formula & space group & case & theory & remark & result \\
\hline
F_i migration along the (101) twin boundary of MnP-structure NiSi & - & - & r²SCAN & not checked against measurements; a path might leave an antisite behind; some host atoms leave their sites in the lowest form & migration barrier (along [010]) 1.41 eV; migration barrier (along [-101]) 1.44 eV; migration barrier in the easiest direction minus the bulk's 0.74 eV; migration barrier in the easiest direction minus the bulk's, plus the segregation energy -1.73 eV \\
NbC & Fm-3m & Cr migration by the vacancy mechanism, on Nb's site, paired with a vacancy of Nb & r²SCAN & not checked against measurements; activation energies built on it missed their lab check & migration barrier (in all three dimensions) 4.68 eV; top of the highest hop in which the guest moves (above the lowest guest-vacancy pair) 3.22 eV \\
ScAl & #221 & Be diffusion by exchange with a vacancy, substitutional on the Sc site, paired with V_Sc & r²SCAN & not checked against measurements; the whole cell distorts, so it may depend on the cell's size; an upper bound; activation energies built on it missed their lab check & migration barrier (in all three dimensions) 1.67 eV; top of the highest hop in which the guest moves (above the lowest guest-vacancy pair) 1.30 eV \\
VN & #187 & Ga diffusion by exchange with a vacancy, on the V sublattice, in a pair with one V vacancy & PBEsol on r2SCAN geometries & not checked against measurements; a structure wasn't relaxed in its final electronic state; activation energies built on it missed their lab check & migration barrier (within the (001) plane) 2.75 eV; upper bound on the migration barrier (in all three dimensions) 3.12 eV; top of the highest hop in which the guest moves (above the lowest guest-vacancy pair) 1.01 eV \\
Ni3Si & #221 & Ir hopping between interstitial positions & optB86b-vdW on r2SCAN geometries & not checked against measurements & migration barrier (within the (100) plane) 1.20 eV; migration barrier (in all three dimensions) 1.33 eV; solution energy at the highest saddle (against bulk Ir) 4.85 eV \\
RhSi & Pnma & Sn migration by the vacancy mechanism, on Si's site, paired with a vacancy of Si, axes b < a < c & optB86b-vdW on r2SCAN geometries & not checked against measurements; activation energies built on it missed their lab check & migration barrier (along [010]) 1.38 eV; upper bound on the migration barrier (in all three dimensions) 2.57 eV; top of the highest hop in which the guest moves (above the lowest guest-vacancy pair) 1.36 eV \\
RhAl & #221 & Sc diffusion by exchange with a vacancy, substitutional on the Rh site, paired with V_Rh & PBEsol on r2SCAN geometries & not checked against measurements; an upper bound; activation energies built on it missed their lab check & migration barrier (in all three dimensions) 3.77 eV; top of the highest hop in which the guest moves (above the lowest guest-vacancy pair) 1.81 eV \\
diffusion of the pair of substitutional Zr and a vacancy on Al sites along the Σ3 (111)[1-10] symmetric tilt grain boundary in CsCl-type IrAl & - & - & RPBE & not checked against measurements & migration barrier (along [1-10]) 1.85 eV; migration barrier (along [11-2]) 1.85 eV; migration barrier in the easiest direction minus the bulk's -1.17 eV; migration barrier in the easiest direction minus the bulk's, plus the segregation energy -1.64 eV \\
diffusion of the pair of substitutional Ti and a vacancy on Si sites along the (211) twin boundary in C11b MoSi2 & - & - & PBEsol & not checked against measurements & migration barrier (along [1-20]) 2.98 eV; migration barrier (along [21-5]) 3.18 eV; migration barrier in the easiest direction minus the bulk's 1.86 eV \\
NbSi2 & #180 & Ti diffusion by exchange with a vacancy, substitutional on the Nb site, paired with V_Nb & PBEsol on r2SCAN geometries & not checked against measurements; an upper bound; activation energies built on it missed their lab check & migration barrier (along [001]) 4.79 eV; upper bound on the migration barrier (in all three dimensions) 5.06 eV; top of the highest hop in which the guest moves (above the lowest guest-vacancy pair) 4.23 eV \\
wurtzite BeO & - & Au hopping between interstitial positions, path: the lowest for long-range travel within one plane, charge +1 & PBEsol & not checked against measurements & migration barrier 1.13 eV \\
Al_i migration along the (11-21) twin boundary of WC-structure TaN & - & - & r²SCAN & not checked against measurements; some host atoms leave their sites in the lowest form; may depend on the cell's width & migration barrier (along [1-100]) 2.94 eV; migration barrier in the easiest direction minus the bulk's 0.21 eV; migration barrier in the easiest direction minus the bulk's, plus the segregation energy -5.50 eV \\
Ti & #194 & Ni hopping between interstitial positions & r²SCAN & not checked against measurements; activation energies built on it missed their lab check & migration barrier (along [001]) 0.06 eV \\
RuTi & Pm-3m & Mn migration by the vacancy mechanism, on Ti's site, paired with a vacancy of Ti & optB86b-vdW on r2SCAN geometries & not checked against measurements; an upper bound; a lower path may be missing; activation energies built on it missed their lab check & migration barrier (in all three dimensions) 2.58 eV; top of the highest hop in which the guest moves (above the lowest guest-vacancy pair) 2.35 eV \\
ZrSiO4 & I41/amd & Li migration by the interstitial mechanism, path: the lowest for long-range travel along one line, charge +1 & HSE06 & not checked against measurements & migration barrier 0.08 eV; migration volume (positive if pressure raises the barrier) -0.4 Å³; slope of the migration barrier with tensile biaxial strain in the (001) plane 2 meV/%; slope of the migration barrier with tensile strain under uniaxial stress along [100] (minimum over orientations) -16 meV/%; slope of the migration barrier with tensile strain under uniaxial stress along [100] (maximum over orientations) 19 meV/% \\
diffusion of the pair of substitutional S and a vacancy on Si sites along the coincidence interface of C54 TiSi2(001) with two sheets of graphene & - & matched at 1:4 surface cells, rotated by 0.1°, graphene strained by -2.8% and -3.4%, with a the shortest axis and c the longest & RPBE+D4 & the same calculation in r2SCAN missed its lab check; an idealized interface; its electronic state is unsure; its dispersion energy is unsure & migration barrier (along [110]) 2.18 eV; migration barrier (in the plane, perpendicular to [110]) 2.18 eV; migration barrier in the easiest direction minus the bulk's 1.12 eV; migration barrier in the easiest direction minus the bulk's, plus the segregation energy -1.72 eV \\
Ni2Si & Pnma & Y migration by the vacancy mechanism, on Ni's site, paired with a vacancy of Ni, axes b < a < c & RPBE on r2SCAN geometries & not checked against measurements; an upper bound; activation energies built on it missed their lab check & migration barrier (along [100]) 1.45 eV; upper bound on the migration barrier (in all three dimensions) 1.69 eV; top of the highest hop in which the guest moves (above the lowest guest-vacancy pair) 0.99 eV \\
Os & #194 & In diffusion by exchange with a vacancy, substitutional on the Os site, paired with V_Os & r²SCAN & not checked against measurements & migration barrier (within the (001) plane) 3.33 eV; upper bound on the migration barrier (in all three dimensions) 3.49 eV; top of the highest hop in which the guest moves (above the lowest guest-vacancy pair) 1.15 eV; solute-vacancy binding energy (positive if they attract) 0.78 eV \\
Ti5Si3 & #193 & Be hopping between interstitial positions & optB86b-vdW on r2SCAN geometries & not checked against measurements & migration barrier (along [001]) 1.34 eV; migration barrier (in all three dimensions) 2.54 eV; solution energy at the highest saddle (against bulk Be) 2.03 eV \\
Ni2Al3 & #164 & Si diffusion by exchange with a vacancy, substitutional on the Al site, paired with V_Al & RPBE on r2SCAN geometries & not checked against measurements; activation energies built on it missed their lab check & migration barrier (within the (001) plane) 1.02 eV; upper bound on the migration barrier (in all three dimensions) 1.11 eV; top of the highest hop in which the guest moves (above the lowest guest-vacancy pair) 1.02 eV \\
MoP & P-6m2 & Li migration by the vacancy mechanism, on Mo's site, paired with a vacancy of Mo & optB86b-vdW on r2SCAN geometries & not checked against measurements; a structure wasn't relaxed in its final electronic state; a saddle isn't fully relaxed; activation energies built on it missed their lab check & migration barrier (within the (001) plane) 3.89 eV; upper bound on the migration barrier (in all three dimensions) 5.32 eV; top of the highest hop in which the guest moves (above the lowest guest-vacancy pair) 0.66 eV \\
diffusion of the interstitial N along the coincidence interface of tetragonal WSi2(110) with Ti-terminated TiN(111) & - & matched at 4:9 surface cells, rotated by 0.2°, TiN strained by 1.2% and 0.4% & RPBE & the same calculation in r2SCAN missed its lab check; an idealized interface & migration barrier (along [-111]) 1.88 eV; migration barrier (in the plane, perpendicular to [-111]) 1.88 eV; migration barrier in the easiest direction minus the bulk's 1.07 eV; migration barrier in the easiest direction minus the bulk's, plus the segregation energy -2.33 eV \\
ZrSi2 & #63 & Li hopping between interstitial positions, axis convention c < a < b & RPBE on r2SCAN geometries & not checked against measurements & migration barrier (within the (010) plane) 1.91 eV; upper bound on the migration barrier (in all three dimensions) 3.74 eV; solution energy at the highest saddle (against bulk Li) 2.82 eV \\
Ta2AlC & P63/mmc & Be migration by the vacancy mechanism, on Al's site, paired with a vacancy of Al & r²SCAN & not checked against measurements; activation energies built on it missed their lab check & migration barrier (within the (001) plane) 0.69 eV; top of the highest hop in which the guest moves (above the lowest guest-vacancy pair) 0.58 eV \\
TiC & #225 & Pd hopping between interstitial positions & r²SCAN & not checked against measurements & migration barrier (in all three dimensions) 2.94 eV; solution energy at the highest saddle (against bulk Pd) 9.51 eV; energy of the true interstitial above the lowest form, where it takes a host atom's site 2.63 eV; migration barrier as a true interstitial, never resting on a host atom's site 0.67 eV \\
Au & #225 & Rh diffusion by exchange with a vacancy, substitutional on the Au site, paired with V_Au & optB86b-vdW on r2SCAN geometries & not checked against measurements & migration barrier (in all three dimensions) 1.40 eV; top of the highest hop in which the guest moves (above the lowest guest-vacancy pair) 1.40 eV; solute-vacancy binding energy (positive if they attract) 0.00 eV \\
Mo2C & #60 & Ir diffusion by exchange with a vacancy, on the Mo site, paired with a V_Mo, axes a < c < b & PBEsol on r2SCAN geometries & not checked against measurements; activation energies built on it missed their lab check & migration barrier (along [001]) 2.80 eV; upper bound on the migration barrier (within the (010) plane) 2.88 eV; upper bound on the migration barrier (in all three dimensions) 2.90 eV; top of the highest hop in which the guest moves (above the lowest guest-vacancy pair) 2.46 eV \\
anatase TiO2 & I41/amd & Br migration by the interstitial mechanism, path: the lowest for long-range travel, charge +1 & r²SCAN & not checked against measurements & migration barrier 1.09 eV; migration volume (positive if pressure raises the barrier) 1.5 Å³; slope of the migration barrier with tensile biaxial strain in the (001) plane -110 meV/%; slope of the migration barrier with tensile strain under uniaxial stress along [100] (minimum over orientations) -190 meV/%; slope of the migration barrier with tensile strain under uniaxial stress along [100] (maximum over orientations) 101 meV/% \\
AlAs & - & C hopping between interstitial positions, path: the lowest for long-range travel, charge -2 & PBEsol & not checked against measurements & migration barrier 1.02 eV \\
rocksalt TaC & - & Nb–vacancy pair moving on the Ta sublattice, path: the lowest for long-range travel & r²SCAN & not checked against measurements & migration barrier 5.36 eV \\
diffusion of the interstitial C along the Σ5 (310)[001] symmetric tilt grain boundary in fluorite NiSi2 & - & - & RPBE & not checked against measurements & migration barrier (along [001]) 1.62 eV; migration barrier (along [1-30]) 1.79 eV; migration barrier in the easiest direction minus the bulk's 1.17 eV; migration barrier in the easiest direction minus the bulk's, plus the segregation energy -0.85 eV \\
V2AlC & P63/mmc & Ge migration by the vacancy mechanism, on Al's site, paired with a vacancy of Al & r²SCAN & not checked against measurements; activation energies built on it missed their lab check & migration barrier (within the (001) plane) 0.91 eV; top of the highest hop in which the guest moves (above the lowest guest-vacancy pair) 0.58 eV \\